scalar-relativistic LDA predicts that an isolated pair of neutral Ar and Au atoms (lowest electronic state found, relative to the separate atoms) (remark: not checked against measurements) has an interaction potential at an internuclear distance of 0.3 Å of 8211.4 eV, an interaction potential at an internuclear distance of 0.35 Å of 5522.1 eV, an interaction potential at an internuclear distance of 0.4 Å of 3824.0 eV, an interaction potential at an internuclear distance of 0.45 Å of 2705.9 eV, an interaction potential at an internuclear distance of 0.5 Å of 1961.2 eV and an interaction potential at an internuclear distance of 0.6 Å of 1101.0 eV.
scalar-relativistic PBE0 gives an isolated neutral Ge–Br atom pair (lowest potential curve found, separated-atom asymptote set to zero) (remark: not checked against measurements) an interaction potential at an internuclear distance of 1.2 Å of 52.70 eV, an interaction potential at an internuclear distance of 1.3 Å of 33.77 eV, an interaction potential at an internuclear distance of 1.4 Å of 20.95 eV, an interaction potential at an internuclear distance of 1.5 Å of 12.28 eV, an interaction potential at an internuclear distance of 1.6 Å of 6.448 eV and an interaction potential at an internuclear distance of 1.8 Å of 0.004 eV.